Calculated properties

The hydrogen-nitrogen pair (H(i)–N(i)) in monoclinic HfO2 (No. 14) (defect charge -1, electron spin 1/2, point symmetry ~C1) was studied in r2SCAN on HSE06 geometries (remark: this charge is never the stable one), where its sum of H atomic spin populations equals 0.02 electrons, its sum of Hf atomic spin populations equals 0.03 electrons, its sum of N atomic spin populations equals 0.55 electrons and its sum of O atomic spin populations equals 0.41 electrons.